Calculated properties

crystal	space group	theory	result
K4SbBr	C2/c	r²SCAN+rVV10	Br 4p orbital occupancy per atom 5.8; Br 4p-band center vs. VBM (occupied states) -4.23 eV
Ag₃Ga₂Zn₇	No. 10	r2SCAN meta-GGA	Ga 4p orbital occupancy per atom 2.9; band center ε_4p − EF of occupied Ga states -3.65 eV
CuPt₅Si	No. 123	r2SCAN meta-GGA	Pt 5d orbital occupancy per atom 9.0; band center ε_5d − EF of occupied Pt states -3.31 eV; Cu 3d orbital occupancy per atom 9.7; band center ε_3d − EF of occupied Cu states -2.22 eV; Si 3p orbital occupancy per atom 2.7; band center ε_3p − EF of occupied Si states -5.25 eV
Nd2MoO4(SeO3)2	P-1	r2SCAN meta-GGA	O 2p orbital occupancy per atom 4.8; O 2p-band center vs. VBM (occupied states) -2.63 eV